First-principles data

We ran RPBE on rescaled r2SCAN geometries on one Cl atom captured by the Ti monovacancy in TiAlN2 (titanium aluminum nitride) [I41/amd] (Cl next to 6 N and 3 Ti and 1 Al, one Al atom moved from its own site to a site of Ti) (remark: not checked against measurements; the small cell strains the interstitial, raising its energy; the lone vacancy reconstructs, with one Al atom moved from its own site to a site of Ti) and found that its binding energy of interstitial Cl to the vacancy (positive if they attract, without zero-point energy) is 1.41 eV and its binding energy of interstitial Cl to the vacancy (positive if they attract, with zero-point energy from r2SCAN) is 1.41 eV. We ran DFT-r2SCAN on Cl trapped at a vacancy of N in NbN [P-6m2] (Cl next to 6 Nb and 8 N) (remark: not checked against measurements; the small cell strains the interstitial, raising its energy) and found that its binding energy of interstitial Cl to the vacancy (positive if they attract, without zero-point energy) is 8.29 eV and its binding energy of interstitial Cl to the vacancy (positive if they attract, with zero-point energy) is 8.29 eV. When one Cl atom captured by the N monovacancy in hafnium nitride [Fm-3m] (Cl next to 6 Hf and 12 N) is calculated with r2SCAN+rVV10 on rescaled r2SCAN geometries (remark: not checked against measurements; the small cell strains the interstitial, raising its energy), the binding energy of interstitial Cl to the vacancy (positive if they attract, without zero-point energy) is 5.38 eV and the binding energy of interstitial Cl to the vacancy (positive if they attract, with zero-point energy from r2SCAN) is 5.38 eV. When one Cl atom captured by the N monovacancy in dititanium nitride [P42/mnm] (Cl next to 6 Ti) is calculated with RPBE on rescaled r2SCAN geometries (remark: not checked against measurements; the lowest interstitial has a host atom off its site, which may take a high barrier to reach; in the undisturbed crystal it would dissolve less, bind to vacancies more strongly and perhaps move faster), the binding energy of interstitial Cl to the vacancy (positive if they attract, without zero-point energy) is 1.86 eV and the binding energy of interstitial Cl to the vacancy (positive if they attract, with zero-point energy from r2SCAN) is 1.86 eV.